Calculations on cubic Ba2ZnSeO6 (space group Fm-3m, No. 225) ([001] axis strained by +2.4%, remaining dimensions unchanged) with HSEsol yield a calculated energy gap of 0.92 eV.
With vdW-DF2, we obtain for Ti2NbWCo4Al4 (space group Cm) a DOS near E_F (about ±0.4 eV) of 0.785 states/eV per atom.